Within DFT-r2SCAN, NbP (space group P-6m2) (remark: doubtful: it includes the strain energy of another functional's geometry) is found to have an energy per atom referenced to the I41md structure of 7.95 meV atom⁻¹.